Within LDA, TiO2 anatase ((100) film at -3% biaxial strain, space group Imma, the ideal anatase cell's axes) (remark: the same calculation in PBEsol on the r2SCAN+rVV10 structure missed its lab check; its symmetry isn't settled) is found to have a high-frequency dielectric constant along a of 6.61, an ε^∞_bb of 7.16 and a c-axis electronic dielectric constant of 6.15.
A surface F atom (bonded to Si; 0.5 Å below the surface's top heavy atom; one of 4 alike) of α-cristobalite SiO2(101) with 4.9 F per nm² was studied in r2SCAN ΔSCF on r2SCAN+rVV10 geometries (remark: its lab check passed, but had no case like this), where its F 1s core ionization energy (vacuum-level reference, calibrated using one measured peak) equals 693.37 eV.
CH2CCH2* dissociation into CH2C* and CH2* on Cu(111) was studied in harmonic transition-state theory on rev-vdW-DF2 (remark: this method missed its lab check on barriers), where its log10 of the forward rate constant in s⁻¹ at 200 °C equals 0.2, its log10 of the forward rate constant in s⁻¹ at 300 °C equals 2.5, its log10 of the forward rate constant in s⁻¹ at 400 °C equals 4.1, its log10 of the reverse rate coefficient in s⁻¹ per surface site at 300 °C, for unit coverages of the reacting species equals 10.1 and its log10 of the fraction of gas-phase collisions with the surface that lead to reaction at 300 °C equals -9.3.
A vacancy on the Ga sublattice of α-gallium oxide (R-3c) (charge state -3, free-carrier scattering neglected, directionally averaged) was studied in r2SCAN + T-matrix and Boltzmann transport (remark: this method missed its lab check on dopants that give free carriers; the defect's scattering is probably a little low; the change in the bonds probably reaches beyond the atoms calculated; a lower structure may have been missed; this charge state may not be the stable one), where its κ_lat(300 K) at a defect concentration of 1×10¹⁷ cm⁻³ equals 16.3 W/(m K), its κ_L at 300 K with 1 × 10¹⁸ defects/cm³ equals 16.3 W/(m K), its phononic thermal conductivity at 300 K with 1 × 10¹⁹ defects per cubic centimetre equals 15.9 W/(m K), its lattice thermal conductivity κ_L (300 K, 1e20 defects/cm³) equals 13.1 W/(m K) and its phonon thermal conductivity at 300 K and a defect density of 1 × 10²¹ cm⁻³ equals 7.08 W/(m K).
Within r2SCAN+rVV10, the reaction O-ZnEt* + N2O → O-Zn(OEt)* + N2 (oxidant's insertion; following O-H* + ZnEt2 → O-ZnEt* + C2H6; the grafted Zn is bonded to one O and one OH of the surface) on hydroxylated wurtzite ZnO(0001) surface with a bridging OH density of 5.6 nm⁻² (1.08 nm² supercell) (remark: not checked against measurements; the polar slab has an unscreened field) is found to have a ΔE_ads before reaction (negative if bound) of -0.38 eV, an E_rxn (separated products vs. separated reactants) of -2.72 eV, a reaction energy excluding product desorption (separated reactants to adsorbed products) of -2.91 eV and a desorption energy E_des (gaseous product) of 0.20 eV.
CH3NCH2CHN(CH2)CH3 adsorbed on Ni/Si-terminated NiSi(111) was studied in rev-vdW-DF2, where its shortest C-Si distance (adsorbate C, surface Si) equals 1.93 Å, its shortest N-Ni distance (adsorbate N, surface Ni) equals 2.15 Å, its shortest N-Si distance (adsorbate N, surface Si) equals 1.76 Å, its longest carbon-nitrogen bond length in the adsorbate equals 1.52 Å and its intramolecular C–C bond length of the adsorbed species equals 1.56 Å.
The Al_Si–Cr_i complex in c-silicon (charge 0, spin 5/2, about C3v symmetry, nucleus: Al with 4 Si at 2.36 to 2.49 Å and 1 Cr at 2.51 Å, part of the defect, 2.51 Å from the atom with the most spin) was studied in DD-PBE0 on HSE06 geometries, where its e²qQ/h of ²⁷Al equals -12.0 MHz and its net spin within the atom's Voronoi cell equals 0.093 electrons.
Within r2SCAN+rVV10//rev-vdW-DF2, an adlayer of SiH3 on Ni-terminated δ-Ni2Si(100) (axes b < a < c) (1.05 nm² cell) (remark: not checked against measurements) is found to have an E_form per adsorbate (mean, 1.0 nm⁻², reference states SiH4(g), H2(g)) of -2.19 eV, an E_form per adsorbate (mean, 1.9 nm⁻², reference states SiH4(g), H2(g)) of -2.22 eV, an E_form per adsorbate (mean, 2.9 nm⁻², reference states SiH4(g), H2(g)) of -1.83 eV, an E_form per adsorbate (mean, 3.8 nm⁻², reference states SiH4(g), H2(g)) of -1.64 eV, an E_form per adsorbate (mean, 4.8 nm⁻², reference states SiH4(g), H2(g)) of -1.53 eV and an E_form per adsorbate (mean, 5.7 nm⁻², reference states SiH4(g), H2(g)) of -1.31 eV.
Within DD-RSH-CAM, Y on Mo's site in 3R-MoS2 (R3m) is found to have a nearest-neighbour distance d_NN of Y (neighbour: S), charge -1 of 2.59 Å and an off-center distance of the Y dopant, charge state -1 of 0.01 Å.
Within transition-state theory on rev-vdW-DF2//r2SCAN+rVV10, the reaction PhCOOH → C7H5O2* + H* (by O-H scission; PhCOOH = benzoic acid) on pristine Ru(0001) (1.01 nm² supercell, gas pressure 10 Pa) (remark: this method missed its lab check on sticking probabilities) is found to have a log10 of the net rate per site in s⁻¹ at 150 °C, ignoring competing reactions of 4.4, a log10 of the net rate per site in s⁻¹ at 250 °C, ignoring competing reactions of 4.3, a log10 of the net rate per site in s⁻¹ at 350 °C, ignoring competing reactions of 4.3 and a log10 of the net rate per site in s⁻¹ at 450 °C, ignoring competing reactions of 4.2.
gaseous IrO2Br⁻ (anion of: bromodioxoiridium) was studied in ωB97M-V//ωB97X-D3(BJ), where its multiplicity of the most stable spin state equals 2.
Within PBEsol, antisite disorder in RhAl (Pm-3m) (long-range order parameter 0.91, where 1 is ordered and 0 random) is found to have a root mean square deviation (RMSD) of atomic positions from the lattice sites of 0.08 Å and a largest principal strain against the perfect crystal at equal volume (in any cell, uncertain by up to 2 points) of 0.4 %.
the Σ51 (551)[1-10] symmetric tilt grain boundary in bcc Mo was studied in r²SCAN (remark: this method missed its lab check), where its grain boundary energy equals 1.795 J/m2 and its interface excess volume per area equals 0.21 Å.
Within harmonic transition-state theory on optB88-vdW//rev-vdW-DF2, breakdown of CH2NCH already adsorbed on Al-terminated θ-CuAl2(001) into co-products CH2N* and CH* (remark: the same calculation in rev-vdW-DF2 missed its lab check on barriers) is found to have a log10 of the forward rate constant in s⁻¹ at 200 °C of 0.6, a log10 of the forward rate constant in s⁻¹ at 300 °C of 2.7, a log10 of the forward rate constant in s⁻¹ at 400 °C of 4.2 and a log10 of the reverse rate coefficient in s⁻¹ per surface site at 300 °C, for unit coverages of the reacting species of -5.7.
Within rev-vdW-DF2//r2SCAN+rVV10, the reaction Mo(NtBu)2(NMe2)2 → Mo(NtBu)2(NMe2)* + NMe2* (Mo(NtBu)2(NMe2)2 = bis(tert-butylimido)bis(dimethylamido)molybdenum) at a full inhibitor layer of bis(dimethylamino)dimethylsilane (bound by SiMe2(NMe2)2 → SiC4H12N* + C2H6N*; 1.3 per nm²) on pristine W(110) (surface cell area 1.48 nm²) (remark: not checked against measurements; the inhibitors move aside, over an unknown barrier) is found to have an apparent activation energy relative to the separated reactants of 2.82 eV, an activation barrier relative to the adsorbed state of 3.47 eV and a ΔE‡ shift of the TS level by the inhibitor (inhibited − uninhibited, best site on each) of 7.57 eV.
the gas-phase dissociative electron attachment e⁻ + Si(iPr)Cl3 → Si(iPr)Cl2⁻ + Cl was studied in PBE0-D3(BJ)//ωB97X-D3(BJ) (remark: not checked against measurements), where its thermochemical reaction threshold ΔE(0 K) equals 2.59 eV.
Within HSE06 ΔSCF on r2SCAN+rVV10 geometries, a B atom (in BCl; bonded to Cl, and to 2 O of the surface) of the adsorbed product of the step O-H* + O-BCl2* → (O)2BCl* + HCl (earlier: BCl3 binds at O-H and loses Cl as HCl) on hydroxylated (0001) surface of α-Al2O3 with a bridging OH density of 15.3 nm⁻² (coverage = 0.73/nm2) (remark: not checked against measurements; the product may have lower forms) is found to have a B 1s chemical shift referenced to the boron atom bonded to 3 Cl in the free BCl3 molecule of -3.32 eV.
Interstitial F in WN (Pm-3m) (most stable site, F takes a site of N and pushes that atom out, F next to 4 W and 1 N, host N displaced off the lattice sites) was studied in r²SCAN, where its F vibrational energy ħω (lowest of three modes, frozen host lattice) equals 29 meV, its F LVM energy (middle of 3 modes, fixed host) equals 44 meV and its vibrational quantum hν of F in a rigid host (stiffest of three modes) equals 51 meV.
the isolated neutral Sr–Lu diatomic system (for the lowest-energy unrestricted determinant found) was studied in scalar-relativistic r2SCAN, where its ⟨S**2⟩ at r = 0.35 Å equals 0.76, its ⟨S**2⟩ at r = 0.4 Å equals 0.76, its ⟨S**2⟩ at r = 0.45 Å equals 3.75, its ⟨S**2⟩ at r = 0.5 Å equals 3.75, its ⟨S**2⟩ at r = 0.6 Å equals 3.75 and its ⟨S**2⟩ at r = 0.7 Å equals 3.76.
layered hexagonal AlN doped with 8.33 cat% Sc, held flat (epitaxially strained to the (0001) plane of the wurtzite phase at 0% biaxial strain, single Al44Sc4N48 SQS) was studied in r2SCAN+rVV10, where its Al effective coordination number equals 3.5, its average bond length of Al equals 1.830 Å, its Sc effective coordination number equals 4.3, its average bond length of Sc equals 2.015 Å, its N effective coordination number equals 3.5 and its average bond length of N equals 1.840 Å.
SiCl2F2 adsorbed on Ru/Si-terminated CsCl-type RuSi(110) was studied in r2SCAN+rVV10//rev-vdW-DF2 (remark: the same calculation in rev-vdW-DF2 missed its lab check), where its energy of adsorption (negative = exothermic) equals -0.42 eV and its energy of formation from HF(g), SiH4(g), HCl(g) and H2(g) equals -4.84 eV.
a freestanding HfO2 membrane with (112) faces and 8 cation layers, derived from the tetragonal P42/nmc polymorph (orientation referred to a 3.6 Å × 3.6 Å × 5.2 Å cell, in-plane strain ε_xx = ε_yy = -3%, uncovered faces) was studied in HSE06 on r2SCAN+rVV10 geometries (remark: not checked against measurements; it may have no barrier to the lower form; only metastable; the k-mesh can miss a band edge), where its EA (bulk band edge, mean of both faces) equals 1.73 eV.
the gas-phase dissociative electron attachment e⁻ + EtNH2 → C2H5⁻ + NH2 (parent molecule: ethylamine) was studied in CCSD(T)//ωB97X-D3(BJ) (remark: not checked against measurements), where its thermochemical reaction threshold ΔE(0 K) equals 3.79 eV.
LaCu2 (P6/mmm) (r2SCAN structure) was studied in r²SCAN, where its ρ₀λ product along a (constant mean free path approximation) equals 9.96 ×10⁻¹⁶ Ω m², its ρ₀λ product along c (constant mean free path approximation) equals 15.6 ×10⁻¹⁶ Ω m² and its resistivity times electron mean free path (same λ for all states, from the directional mean of the conductivity) equals 11.3 ×10⁻¹⁶ Ω m².